Computed values

Formula & Space group & Theory & Remark & Relative energy vs. the Pmmn polymorph [meV atom⁻¹] \\
\hline
PtCu & C2/m, #12 & vdW-DF3-opt1 & doubtful: it includes the strain energy of another functional's geometry & -27.69 \\
Cu₂InSn & Pmc2₁, #26 & rVV10 & doubtful: it includes the strain energy of another functional's geometry & 38.19 \\
RhPd3 & Pmmm & MS-PBEl & doubtful: it includes the strain energy of another functional's geometry & -64.70 \\
Ag₃Sn & P6₃/mmc, #194 & SCAN & doubtful: it includes the strain energy of another functional's geometry & 7.78 \\
MoCu₃ & P6₃/mmc, #194 & optB88-vdW & doubtful: it includes the strain energy of another functional's geometry & 1.02 \\
Au₃Cu & Imm2, #44 & HSE12s & doubtful: it includes the strain energy of another functional's geometry & 30.17 \\
CsNa2As & R-3m & LDA (VWN) & doubtful: it includes the strain energy of another functional's geometry & 28.65 \\
MoNi₃ & Pm-3n, #223 & RPA@r2SCAN & - & 78.42 \\
LiTlO & P6₃mc, #186 & rVV10 & - & 115.5 \\
Au₂CuIn & I4/mmm, #139 & HISS & doubtful: it includes the strain energy of another functional's geometry & 1.47 \\